Simulation summary

Task: estimate the HSE12 result for PdTl₂Br₄Cl₂ (No. 139) (remark: doubtful: it includes the strain energy of another functional's geometry).
Answer: PdTl₂Cl₆–PdTl₂Br₆ mixing energy (Fm3̄m endmembers as reference) 1.205 meV/atom